Simulation summary

Ne (Fm-3m)
functional: rVV10
remark: doubtful: two programs disagree under rVV10
directional harmonic mean hole mass ⟨1/m_h*⟩⁻¹: 5.448 m0